Computed values

compound  case  theory  remark  quadrupole coupling C_Q of ¹⁷O [MHz]
amorphous indium gallium zinc oxide with an atomic ratio of In:Ga:Zn = 2:1:2  O atom (bonded to 2 In and 1 Ga at 1.82 to 2.11 Å), quenched, defect-free, sample ID 2  r2SCAN with semicore states  such values missed their lab check; a learned potential made the glass  5.02